[HSE06@PBE] ZnCl2 (Pna21), (010) surface, 11.7 Å film: ionization potential (IP) = 8.7 eV
[PBE] HfSSe (P3m1), sheet, 4 layers (remark: doubtful): ionization potential (IP) = 5.8 eV